First-principles data

LDA run on trigonal MgZnO₂ in P3m1, (0001) plane strained biaxially by +2% finished: electron effective mass = 0.28 m_e
LDA+SOC run on hexagonal WSSe in P6̄m2, biaxially strained by -3% in the (0001) plane, cell otherwise fixed finished: electron effective mass = 0.39 m_e
PBEsol run on orthorhombic CsCNS in Pnma, [010], [001] shear strain component = +3.6% finished: electron effective mass = 0.88 m_e
PBE run on orthorhombic SrSi₆N₈ in Imm2 finished: electron effective mass = 1.61 m_e